γ-NaFeO2 by a study of an altermagnet's splitting in HSE06 (with r²SCAN's k-mesh correction) => average altermagnetic splitting ⟨ΔE⟩ from HSE06 0.027 eV
Bi2MnFeO6 (Pc) by a test of r²SCAN+U's magnetic order (no splitting calculated) => average altermagnetic splitting ⟨ΔE⟩ from HSE06 0.000 eV
wurtz-kesterite Li2CoSnS4 by a test of r²SCAN's magnetic order (no splitting calculated) => average altermagnetic splitting ⟨ΔE⟩ from HSE06 0.000 eV
MoP2O7 (Pa-3) by a test of r²SCAN+U's magnetic order (no splitting calculated) => average altermagnetic splitting ⟨ΔE⟩ from HSE06 0.000 eV
SrMoO3 (P2_1/m) by a test of r²SCAN+U's magnetic order (no splitting calculated) => average altermagnetic splitting ⟨ΔE⟩ from HSE06 0.000 eV
VS (P6_3/mmc) by a test of r²SCAN's magnetic order (no splitting calculated) => average altermagnetic splitting ⟨ΔE⟩ from HSE06 0.000 eV
FeOsO4 (P-42_1m) by a study of an altermagnet's splitting in HSE06 (with r²SCAN+U's k-mesh correction) (remark: from a coarse k-mesh) => average altermagnetic splitting ⟨ΔE⟩ from HSE06 0.062 eV
LiMnAs (P4222) by a study of an altermagnet's splitting in HSE06 (with r²SCAN's k-mesh correction) => average altermagnetic splitting ⟨ΔE⟩ from HSE06 0.033 eV
CuNi(TeO3)2 (P2_1/c) by a study of an altermagnet's splitting in HSE06 (with r²SCAN+U's k-mesh correction) => average altermagnetic splitting ⟨ΔE⟩ from HSE06 0.056 eV
KIrCl2F4 (P42/mcm) by a test of r²SCAN's magnetic order (no splitting calculated) => average altermagnetic splitting ⟨ΔE⟩ from HSE06 0.000 eV
beta-Fe2O(PO4) by a study of an altermagnet's splitting in HSE06 (with r²SCAN's k-mesh correction) (remark: from a coarse k-mesh) => average altermagnetic splitting ⟨ΔE⟩ from HSE06 0.297 eV
RbCuMnF6 (P-1) by a test of r²SCAN's magnetic order (no splitting calculated) => average altermagnetic splitting ⟨ΔE⟩ from HSE06 0.000 eV
MnFeO3 (C2) by a study of an altermagnet's splitting in HSE06 (with r²SCAN+U's k-mesh correction) (remark: from a coarse k-mesh) => average altermagnetic splitting ⟨ΔE⟩ from HSE06 0.058 eV
calcite-type CoCO3 by a study of an altermagnet's splitting in HSE06 (with r²SCAN+U's k-mesh correction) (remark: from a coarse k-mesh) => average altermagnetic splitting ⟨ΔE⟩ from HSE06 0.050 eV
CoSnO3 (R3c) by a study of an altermagnet's splitting in HSE06 (with r²SCAN's k-mesh correction) (remark: from a coarse k-mesh) => average altermagnetic splitting ⟨ΔE⟩ from HSE06 0.019 eV
LaBiFe2O6 (Cm) by a study of an altermagnet's splitting in HSE06 (with r²SCAN's k-mesh correction) (remark: from a coarse k-mesh) => average altermagnetic splitting ⟨ΔE⟩ from HSE06 0.075 eV
Fe2VS4 (Pc) by a study of an altermagnet's splitting in HSE06 (with r²SCAN+rVV10's k-mesh correction) (remark: from a coarse k-mesh) => average altermagnetic splitting ⟨ΔE⟩ from HSE06 0.036 eV
BaLaFeTiO6 (F-43m) by a test of r²SCAN+U's magnetic order (no splitting calculated) => average altermagnetic splitting ⟨ΔE⟩ from HSE06 0.000 eV
CrTiO3 (Cc) by a test of r²SCAN+U's magnetic order (no splitting calculated) => average altermagnetic splitting ⟨ΔE⟩ from HSE06 0.000 eV
Pb2NiWO6 (Fm-3m) by a test of r²SCAN+U's magnetic order (no splitting calculated) => average altermagnetic splitting ⟨ΔE⟩ from HSE06 0.000 eV
CuNiO2 (C2) by a test of r²SCAN+U's magnetic order (no splitting calculated) => average altermagnetic splitting ⟨ΔE⟩ from HSE06 0.000 eV
Ba2FeRuO6 (P6_3mc) by a test of r²SCAN's magnetic order (no splitting calculated) => average altermagnetic splitting ⟨ΔE⟩ from HSE06 0.000 eV
SmCrTeO6 (P-31c) by a test of r²SCAN+U's magnetic order (no splitting calculated) => average altermagnetic splitting ⟨ΔE⟩ from HSE06 0.000 eV
Cs2VO3 (Cmcm) by a test of r²SCAN+U's magnetic order (no splitting calculated) => average altermagnetic splitting ⟨ΔE⟩ from HSE06 0.000 eV
MgMnF4 (I4_1md) by a study of an altermagnet's splitting in HSE06 (with r²SCAN+U+rVV10's k-mesh correction) => average altermagnetic splitting ⟨ΔE⟩ from HSE06 0.061 eV
FeRuO4 (I4_1md) by a study of an altermagnet's splitting in HSE06 (with r²SCAN's k-mesh correction) (remark: from a coarse k-mesh) => average altermagnetic splitting ⟨ΔE⟩ from HSE06 0.110 eV
γ-MnO(OH) (P21/c) by a test of r²SCAN's magnetic order (no splitting calculated) => average altermagnetic splitting ⟨ΔE⟩ from HSE06 0.000 eV
Sr2Cu3O5 (Immm) by a test of r²SCAN's magnetic order (no splitting calculated) => average altermagnetic splitting ⟨ΔE⟩ from HSE06 0.000 eV
FeOF (I4_1md) by a study of an altermagnet's splitting in HSE06 (with r²SCAN's k-mesh correction) (remark: from a coarse k-mesh) => average altermagnetic splitting ⟨ΔE⟩ from HSE06 0.104 eV
MnFe2InO4(OH)4 (P2_1) by a study of an altermagnet's splitting in HSE06 (with r²SCAN's k-mesh correction) (remark: from a coarse k-mesh) => average altermagnetic splitting ⟨ΔE⟩ from HSE06 0.052 eV
NaTiCl3 (Fddd) by a study of an altermagnet's splitting in HSE06 (with r²SCAN+U+rVV10's k-mesh correction) (remark: from a coarse k-mesh) => average altermagnetic splitting ⟨ΔE⟩ from HSE06 0.023 eV
CuWO4 (P2_1) by a test of r²SCAN's magnetic order (no splitting calculated) => average altermagnetic splitting ⟨ΔE⟩ from HSE06 0.000 eV